SrCaMgPAs (Cmc21), +3.6% biaxial strain in the (100) plane, other dimensions held by HSE06 → theoretical smallest direct gap 1.913 eV, energy relative to the unstrained cell 19.86 meV/atom, mean in-plane stress, positive in tension 3.256 GPa
LaRuGe3 (I4mm) by r2SCAN → density 7.627 g/cm³, mean distance to the nearest neighbour 2.569 Å, lattice constant a 4.434 Å, lattice constant c 10.14 Å, mean distance from the Ru site to its 5 nearest neighbours 2.426 Å
FeNiPt2 (P-1) by EAM (force field) → bulk modulus 211 GPa
Hf2ZrSnS8 (C2/m) by SevenNet-l3i5+D3(BJ) (machine-learned potential) → volume 22.0 Å³ per atom
VMoB2 (Cm) by PET-OMat-S (machine-learned potential) → formation energy -0.68 eV per atom
V5MnFe4 (P4/mmm) by rVV10 → formation energy -0.18 eV per atom
Si5Se6 (C2/m) by PBEsol → density of states within about 0.4 eV of the Fermi level 0.338 states/eV per atom
V7Sn (I4/mmm) by MACE-MPA-0 (machine-learned potential) → shear modulus (Hill average) 49.53 GPa, Young's modulus (Hill average) 134.9 GPa, elastic constant C11 229.0 GPa, elastic constant C12 129.9 GPa, elastic constant C13 131.3 GPa, elastic constant C33 223.0 GPa
LiScTaCoCu2Al3 (Pm), -0.8% biaxial strain in the (001) plane by PET-MAD-S 1.6 (machine-learned potential) → energy relative to the unstrained cell 1.054 meV/atom, mean in-plane stress, positive in tension -1.398 GPa
CdZn4Se2Te3 (C2/m), at 1.5 GPa by PBEsol → density of states within about 0.2 eV of the Fermi level 0.306 states/eV per atom
Ba2GeSe2S2 (P21/m) by r2SCAN → formation energy -1.64 eV per atom
Sr2W2N5 (C2/m) by PBEsol → volume 15.4 Å³ per atom
CsBrF6 (R-3m) by HSE06 → theoretical band gap 5.08 eV
Ruddlesden-Popper Ba2ZrO4, +4.5% shear strain between [001] and [100] by rigid-ion Morse (force field) → energy relative to the unstrained cell 3.190 meV/atom, shear stress 1.334 GPa
CdCl2, sheet by HSE06@PBE → electron affinity 3.66 eV
RbFeCl3 (Pm-3m), -1.5% uniaxial strain along [001] by r2SCAN → net magnetic moment 0.00 μB per atom